Formula; Symmetry; Theory; Energy of mixing from SrGeF and SrSiF in the R-3m structure [meV/atom]
Sr4Si3GeF4; Pm; HSE06; 2.126